formula	symmetry	functional	result
La2YC6	C2/m, monoclinic	DFT (r2SCAN)	unscreened plasma energy of free electrons 5.68 eV; least unscreened plasma energy over polarisations 5.15 eV; lowest plasmon 2.87 eV; width of clear window above plasmon 0.02 eV; plasmonic quality −ε1/ε2 at 633 nm 4.8; sunlight absorbed by an opaque piece 25 %
K2HoScTe4	P2/m, monoclinic	r²SCAN+rVV10	volume 33 Å³ per atom